r2SCAN gives Cu2Au2O3 (I41/amd) a maximum local moment m_max of 0.59 μ_B, a saturation magnetisation μ_0M_s of 0.00 T and an energy of the lowest non-ferromagnetic order relative to the ferromagnetic state of -36 meV per magnetic atom.
HSE06, as a correction to r2SCAN+rVV10 predicts that a (01-12) slab of alpha-silver gallate (R-3m) has a HSE06 ionization potential of 6.27 eV and an EA (HSE06, most stable surface) of 4.16 eV.
r2SCAN+rVV10 gives a (112) slab of Pb₂MoO₄(SO₄) (I-4) a γ_surf of 0.51 J/m².
r2SCAN gives KMn₅Ge₃ (P4/nmm) a formation energy per atom of -0.11 eV/atom.
RPBE gives a (11-20) slab of ScRhZrRuTe₂ (R3m) (remark: on (11−20), C next to Ru, H to Ru and Sc) a RPBE dissociative adsorption energy of CH₄ (adjacent fragments) of 0.08 eV.
r2SCAN+rVV10 predicts that the (130) surface of Al2SbAs (Pmc21) has a γ_surf of 0.76 J/m².
r2SCAN predicts that a (101) slab of PrNiRhAs₂ (P4/nmm) has a γ_surf of 1.15 J/m².
r2SCAN+rVV10 predicts that a neutral vacant Bi site (VBi) in ordered Na₀.₅Li₀.₅BiTeSe (R-3m) has a ΔM_tot per vacancy of 0.52 μ_B.